Simulation summary

Hf at the Σ5 symmetric tilt grain boundary with [001] tilt axis and (310) GB plane in bcc Mo, substituting on the most open Mo site, one solute atom per 0.78 nm² by r2SCAN (remark: this method missed its lab check) → ΔE$_{seg}$ (bulk Mo substitutional reference, negative = exothermic segregation) -0.30 eV